compound	system	theory	remark	result
a-SiO2 with a surface OH coverage of 4.1 per nm²	reaction O-[C5H13O2Si]* + HfCl4 → O-HfCl3* + [C5H13O2Si]Cl at a full inhibitor layer of trimethoxy(propyl)silane (bound by Si(nPr)(OMe)3 + H* → SiC5H13O2* + CH4O; 2.8 per nm²), 1.45 nm² cell, gas at 10 Pa	transition-state theory on optB88-vdW//r2SCAN+rVV10	not checked against measurements; one patch of a glass that a learned potential made; the slab has a lower form; with estimated vibrations	log10 of the forward rate constant from the adsorbed state (s⁻¹) at 250 °C -13.9
amorphous InGaZnO4 of low density (4.75 g/cm³)	Ga atom (bonded to 4 O; 3.21 Å from the defect) at an O vacancy holding two H (charge +2; as one H on metal and a hydroxyl; the missing O was bonded to 2 In and 1 Ga; nearest metals Ga at 1.7 Å, In at 2.0 Å, In at 2.3 Å, In at 3.6 Å and Zn at 4.6 Å)	DFT (r2SCAN)	not checked against measurements; a learned potential made the glass; without the cell's charged background, about 0.2 eV higher per unit of positive charge; with the core hole its sign may differ	initial-state contribution to the Ga 1s binding energy shift from the average over Ga atoms in the defect-free film -0.16 eV; initial-state Ga 1s core-level shift (CLS) from the same atom's binding energy in the pristine structure 0.13 eV
hydroxylated m-HfO2(-111) with 2.3 terminal OH and 2.3 μ-OH per nm²	1.31 nm² cell	r2SCAN+rVV10	-	valence band maximum of the slab's upper half relative to vacuum -7.01 eV; lowest empty level of the top half of the slab, measured from vacuum -2.14 eV